Computed values

[r2SCAN] NaK2P [P6_3mc, #186] (remark: doubtful: the cell and its end members may not have kept one structure): enthalpy of mixing ΔH_mix from the P63/mmc end members Na3P and K3P = 51.50 meV per atom